Simulation summary

Within PET-MAD scaled to r²SCAN+rVV10, in a cluster expansion on structures that the potential relaxed and DFT didn't, Ca3NaN (space group P63/mmc) (pair: Ca Na) (remark: or higher) is found to have an order–disorder Tc (MLIP cluster expansion, rescaled to DFT) of 4000 K and a T for full site disorder (MLIP-based CE, DFT-scaled) of 4000 K.
Within PET-MAD scaled to r²SCAN+rVV10, in a cluster expansion on structures that the potential relaxed and DFT didn't, CuMgGe (space group P4/nmm) (pair: Cu Ge) (remark: or higher) is found to have an order–disorder Tc (MLIP cluster expansion, rescaled to DFT) of 4000 K and a T for full site disorder (MLIP-based CE, DFT-scaled) of 4000 K.